Q: What does PBE+D3(BJ) give for WMoS4 (Pmma) (at 3 GPa)?
A: The me* is 0.56 mₑ.

Task: estimate the DFT (PBE) result for HfNbO4 (P21/c) (remark: doubtful).
Answer: density of states within about 0.4 eV of the Fermi energy 0.514 states/eV per atom

Q: What does SevenNet-l3i5 (machine-learned potential) give for SnGeSi2O8 (Pm, no. 6)?
A: The V/N is 9 Å^3/atom.

Q: What does DFT (PBEsol) give for LiGaTe2 (lithium gallium ditelluride) (R3m, no. 160)?
A: The formation energy from the elements is -0.5 eV per atom.